Computed values

monoclinic Ag2Cu3Al3 (C2/m, monoclinic); PET-OMat-S (machine-learned potential) (remark: without LO-TO splitting); highest-frequency Γ mode without LO–TO splitting: 309 cm-1